## tetragonal (P42/nmc) phase of HfO2 doped with Er on 6.25% of cation sites, with 1.56% of the O sites vacant for charge compensation, epitaxially strained to the (111) plane of the polar phase at -2% biaxial strain, in its own lowest-energy orientation, single Hf30Er2O63 SQS
DFT (r2SCAN) results
remark: the same calculation in r2SCAN+rVV10 missed its lab check; the tetragonal cell is distorted, and is tetragonal only on average
mean strain-clamped static permittivity, electronic plus ionic: 29.6
static permittivity normal to the film at fixed strain, with its fourfold axis at about 55° to the film's normal: 25.9
ε_min^S (static, smallest principal value): 18.0
intermediate principal component of the static permittivity tensor (clamped): 30.1
maximum principal static dielectric constant, strain-clamped: 40.7

## aqueous cleavage of the Si-C bond of Si(OH)3-CH2OH (a cluster model of a low-k film, as made or after a plasma) by water, 3 additional explicit water molecules, pure water, associative mechanism
ωB97M-V/C-PCM//B3LYP-D4 results
remark: this method missed its lab check
ΔG of the reactant complex vs. separated reactants (25 °C): 12.4 kJ/mol
ΔG of the adduct intermediate with respect to the separate reactants at 25 °C: 90.3 kJ/mol
Gibbs energy at 25 °C of the second transition state, where the Si–C bond is cleaved and hydrogen is transferred, referenced to infinitely separated reactants: 166.4 kJ/mol
ΔGPC relative to isolated reactants (T = 25 °C): -108.4 kJ/mol

## bare ruthenium(0001), reaction [C2H3O2]* + HfCp(NMe2)3 → NMe2* + [C2H3O2]Hf(C5H5)(NMe2)2* (HfCp(NMe2)3 = (cyclopentadienyl)tris(dimethylamido)hafnium) at a full inhibitor layer of acetic acid (bound by AcOH → C2H3O2* + ½ H2; 7.6 per nm²), A = 1.57 nm², P = 10 Pa
transition-state theory on rev-vdW-DF2//r²SCAN+rVV10 results
remark: not checked against measurements; from a constrained structure, not a true saddle; with estimated vibrations
log k (base 10, k in s⁻¹) for the surface reaction from the adsorbed state at 250 °C: -47.3

## gaseous CuF(dmap)⁺, triplet, cation of: (1-dimethylamino-2-propoxo)fluorocopper
PBE0-D3(BJ)//ωB97X-D3(BJ) results
remark: the singlet is spin-contaminated, so the true gap is probably about twice this; a ground state's spin is unsure; the ion is at best metastable
singlet–triplet electronic energy gap (ES − ET): 0.06 eV

## zinc-blende GeSi, Ta substituting for Ge, ordered configuration, -1 charge state, 2 unpaired spins, carrier scattering excluded, defect density 1e20 cm⁻³
PBEsol (partly with r²SCAN force constants) + T-matrix and Boltzmann transport results
remark: the same calculation in r2SCAN missed its lab check on dopants that give free carriers; leaves out scattering by the defect's spin or reorientation; from a small supercell, whose images affect the defect strongly; the real, disordered material conducts heat much less well
lattice thermal conductivity κL at room temperature in the mass-only approximation for defect scattering: 47.3 W/(m K)
κ_lat at room temperature with the defect modeled as a pure force-constant perturbation: 44.7 W/(m K)

## gas-phase reaction GeCl3(dmp) → GeCl3 + dmp, dmp: 3-dimethylaminopropyl
r²SCAN-D4//PBE0-D3(BJ) results
remark: not checked against measurements
bond dissociation energy at 298 K (as an enthalpy): 299.5 kJ/mol

## a shorted capacitor of tetragonal (P4mm) KNbO3 (001) between Ag(001) electrodes, 16 cation planes thick, ending in NbO2 below and KO above, fcc Ag strained to fit the film, abrupt single-domain model, polarized toward the top interface
RPBE on r²SCAN+rVV10 geometries results
remark: the same calculation in HSE06 missed its lab check; sensitive to the k-mesh; carriers spilled into the film in r2SCAN+rVV10, so barriers and fields reflect a pinned band edge, not the interface
EC − EF at the interface that the polarisation points away from: -0.58 eV
conduction-band offset from the electrode Fermi level (P toward the interface): 0.56 eV
hole SBH at the interface on the tail side of the polarization vector: 2.23 eV
hole injection barrier at the electrode to which the polarization points: 1.09 eV

## cubic elemental silicon (#227), sheared along [1-10] on (110), cell otherwise free to relax
RPBE results
remark: the same calculation in r2SCAN missed its lab check
theoretical strength in shear τth (first local maximum of the Cauchy stress): 8.79 GPa

## bare Ir(111), N atom (bonded to 2 C and Hf; one of 2 alike) of intact adsorbed Hf(NMe2)4, coverage 0.98 per nm²
r²SCAN+rVV10 results
bonded N–C distance: 1.45 Å
bonded N–Hf distance: 2.05 Å
z coordinate relative to the highest non-hydrogen atom of the slab without adsorbate: 3.7 Å

## 5-layer stack of WS2 in AbA CaC BcB AbA BaB stacking, site letters run upward through the stack, cations lowercase and anions uppercase
optB86b-vdW results
remark: not checked against measurements
interlayer spacing between layers 1 and 2 from the bottom (nearest atomic planes): 3.067 Å
interlayer spacing between layers 2 and 3 from the bottom (nearest atomic planes): 3.065 Å
interlayer spacing between layers 3 and 4 from the bottom (nearest atomic planes): 3.066 Å
interlayer spacing between layers 4 and 5 from the bottom (nearest atomic planes): 3.075 Å

## tetragonal (P42/nmc) phase of HfO2 doped with La on 6.25% of cation sites, with 1.56% of the O sites vacant for charge compensation, epitaxially strained to the (111) plane of the polar phase at 0% biaxial strain, in its own lowest-energy orientation, single Hf30La2O63 SQS
DFT-PBEsol results
remark: the same calculation in r2SCAN+rVV10 missed its lab check; the tetragonal cell is distorted, and is tetragonal only on average
mean strain-clamped static permittivity, electronic plus ionic: 34.1
static permittivity normal to the film at fixed strain, with its fourfold axis at about 55° to the film's normal: 36.5
ε_min^S (static, smallest principal value): 24.4
intermediate principal component of the static permittivity tensor (clamped): 31.5
maximum principal static dielectric constant, strain-clamped: 46.5

## the aqueous cleavage of the Si-Si bond of SiH-Si at a corner of a ten-atom cage cut from silicon and capped with H, as on a (111) face (a cluster model of silicon) by F⁻, 3 further explicit waters, etchant at 1 mol/L, an alternative to the lowest path found, associative path
PBE0-D3(BJ)/SMD//B3LYP-D4 results
remark: this method missed its lab check; rough, as a constrained structure stands in for a saddle
largest free energy barrier at 25 °C measured from the reactants or any preceding minimum: 122.1 kJ/mol

## MoSe2/WSe2/WSe2 van der Waals heterostructure (bottom/middle/top) in the AbA/CaC/AbA configuration, stacking order: bottom → top, anions: uppercase, in-plane lattices: strained to match
optB86b-vdW results
remark: not checked against measurements
interlayer spacing between layers 1 and 2 from the bottom (nearest atomic planes): 3.179 Å
interlayer spacing between layers 2 and 3 from the bottom (nearest atomic planes): 3.199 Å

## (10-10)-oriented β-Si3N4 covered by NH2 and NH species at respective areal densities of 4.5 and 4.5 per nm², etch step (*N)3Si(NH2) + H2O(g) → (*N)3Si(OH) + NH3(g) (H2O replacing NH2), computational cell spanning 1.32 nm² in the surface plane
transition-state theory on r²SCAN+rVV10 results
remark: this method missed its lab check on barriers
log10 reaction rate (s⁻¹ per free site, from gas, 1 Torr, 25 °C): -10.3
log10 reaction rate (s⁻¹ per free site, from gas, 1 Torr, 250 °C): -5.1
log10 reaction rate (s⁻¹ per free site, from gas, 1 Torr, 600 °C): -2.3
log base 10 of the per-second reaction rate constant of the adsorbed species at 25 °C: -9.1
log base 10 of the per-second reaction rate constant of the adsorbed species at 250 °C: -0.2
log base 10 of the per-second reaction rate constant of the adsorbed species at 600 °C: 4.5

## H interstitial in amorphous In-Ga-Zn-O (In:Ga:Zn = 2:2:1), number of atoms: 168, sample index: 4, Fermi level: CBM, reference: ½H2
HSE06 (relaxed in HSE06) results
remark: a learned potential made the glass; not checked against measurements
E_form (q = +1, most stable site): -0.80 eV
formation energy at the most stable site in charge state -1 (hydride only at charge -1): 0.40 eV

## Hf(NMe2)4 adsorbed on bare monoclinic HfO2(-111), non-dissociative adsorption, θ = 0.76 nm⁻²
RPBE-D3//r²SCAN+rVV10 results
remark: not checked against measurements
ΔE_ads (negative means binding): -3.05 eV

## rutile titanium(IV) oxide (#136), Fe substituting for Ti, charge +2, spin 2, about Cs symmetry, nucleus: O with 1 Fe at 1.85 Å and 2 Ti at 1.97 to 1.99 Å, 1.85 Å from the atom with the most spin
r²SCAN on HSE06 geometries results
remark: in a test radical the isotropic part was over 25% off the all-electron value
¹⁷O hyperfine coupling (Axx + Ayy + Azz)/3: -0.41 MHz
b(¹⁷O) in A∥ = a + 2b: 2.58 MHz

## gas-phase dissociative ionization e⁻ + Hf(MeCp)Me → Hf(MeCp) + CH3⁺ + 2 e⁻
B2GP-PLYP-D3(BJ)//ωB97X-D3(BJ) results
remark: not checked against measurements; spin-contaminated
Eth (thermochemical, 0 K): 12.86 eV

## RhH(PF3)4 adsorbed on Si-terminated MnP-type RhSi(011) (axes b < a < c) precovered with 5.1 I per nm², 1.58 nm² of surface per periodic cell
optB88-vdW//rev-vdW-DF2 results
remark: the same calculation in rev-vdW-DF2 missed its lab check on clean surfaces; the search may have missed a lower arrangement of the layer
binding energy to the surface (negative if bound): -0.64 eV
ΔΔE_ads vs. clean surface (positive = weaker binding): 0.23 eV

## an isolated pair of neutral Zr and In atoms, lowest electronic state found, relative to the separate atoms
scalar-relativistic CCSD(T) results
remark: not checked against measurements
pair potential V(r) at r = 0.3 Å: 11479.7 eV
pair potential V(r) at r = 0.35 Å: 7897.3 eV
pair potential V(r) at r = 1.1 Å: 148.9 eV
pair potential V(r) at r = 1.2 Å: 100.3 eV
pair potential V(r) at r = 1.3 Å: 68.45 eV
pair potential V(r) at r = 1.4 Å: 47.00 eV

## gas-phase silylation Si(CH3)3(N(CH3)2) + Si2H6 → CH3N(CH3)Si(CH3)2SiH3 + SiH3CH3
ωB97X-D3(BJ) results
entropy of reaction at 298 K and 1 bar: 4.7 J/(mol K)
ΣZPE(products) − ΣZPE(reactants): 0.8 kJ/mol

## a shorted capacitor of wurtzite AlN (0001) between O-ended IrO2(100) electrodes, 8 cation planes thick, rutile IrO2 strained to fit the film, single domain
LDA on r²SCAN+rVV10 geometries results
remark: the same calculation in r2SCAN+rVV10 missed its lab check; an electrode reconstructed; an interface reacted; includes any change in the interface's bonding
n-type SBH difference between polarization states (away from minus toward the electrode): 0.24 eV

## gas-phase dissociative ionization e⁻ + Si(NEt2)2 → Si(NEt2) + NEt2⁺ (rearranged) + 2 e⁻
ωB97M-V//ωB97X-D3(BJ) results
remark: not checked against measurements
Eth (thermochemical, 0 K): 8.63 eV

## amorphous In-Zn-O with In:Zn = 5:1, Zn atom (bonded to 4 O; to 5 O without the defect; 2.23 Å from the defect) at an O vacancy (charge +2; the missing O was bonded to 4 In and 1 Zn; nearest metals Zn at 2.2 Å, In at 2.5 Å, In at 2.6 Å, In at 2.7 Å and In at 2.8 Å)
LAK on r²SCAN geometries results
remark: such values missed their lab check; a learned potential made the glass
electric quadrupole interaction constant C_Q(⁶⁷Zn): 19.4 MHz

## wurtzite zinc monoxide, Si–N defect pair (Si_Zn–N_O), charge state +1
DFT (r2SCAN) results
Bader charge on a single Zn atom at 3.4 Å from the defect centre: 1.27 e
2-atom average of the O net atomic charge (Bader) at 3.4 Å from the defect center: -1.27 e
2-atom average of the Zn net atomic charge (Bader) at 3.8 Å from the defect center: 1.28 e
Bader charge on a single Zn atom at 4.0 Å from the defect centre: 1.28 e

## rutile TiO2 supercell (8 formula units) with 1 Al substituting for Ti and 1 F for O, lowest-energy configuration found, (101) film coherently strained to IrO2, space group P1, ideal rutile axes
DFT (LDA) results
remark: the same calculation in PBEsol on the r2SCAN+rVV10 structure missed its lab check; for one orientation of the dopants
optical dielectric constant ε_opt (E ∥ a): 6.53
ε∞ (E ∥ b): 6.33
high-frequency dielectric constant along c: 7.46

## isolated system of one neutral iron atom and one neutral nickel atom, lowest electronic state found, unrestricted calculation
scalar-relativistic r²SCAN results
S² expectation value at an internuclear distance of 0.6 Å: 6.00
S² expectation value at an internuclear distance of 0.7 Å: 2.02
S² expectation value at an internuclear distance of 0.8 Å: 2.02
S² expectation value at an internuclear distance of 0.9 Å: 2.02
S² expectation value at an internuclear distance of 1 Å: 2.19
S² expectation value at an internuclear distance of 1.1 Å: 2.21

## gaseous Co(CO)2(NO)(NCMe), name: (acetonitrile)dicarbonyl(nitrosyl)cobalt
r²SCAN-D4//ωB97X-D3(BJ) results
remark: not checked against measurements; the ion is at best metastable
EA (adiabatic): 0.59 eV
vertical electron detachment energy of the anion: 1.20 eV

## alpha-quartz silicon(IV) oxide (#154), silicon–oxygen divacancy (Vac_Si–Vac_O), charge -1, spin 1/2, about C1 symmetry, nucleus: Si with 4 O at 1.60 to 1.65 Å, 3.74 Å from the atom with the most spin
PBEsol on HSE06 geometries results
remark: the isotropic part lacks core polarization
²⁹Si Fermi contact term: 6.72 MHz
anisotropic HF interaction constant b for ²⁹Si (defined by A∥ = a + 2b): -3.32 MHz

## SiBr/W(110)
r²SCAN+rVV10//rev-vdW-DF2 results
remark: the same calculation in rev-vdW-DF2 missed its lab check
formation energy w.r.t. SiH4(g) + HBr(g) + H2(g): -2.88 eV

## BF2 + Cl channel of gas-phase BF2Cl dissociation
PBE0-D3(BJ)//ωB97X-D3(BJ) results
remark: not checked against measurements
bond strength (BDE, 0 K): 5.16 eV

## amorphous mixed oxide of indium, gallium and zinc in the atomic proportions 5:1:6, Zn atom (bonded to 4 O at 1.90 to 2.42 Å), non-defective cell, melt-quench realization 3
HSE06 on r²SCAN geometries results
remark: such values missed their lab check; a learned potential made the glass
electric quadrupole interaction constant C_Q(⁶⁷Zn): 43.3 MHz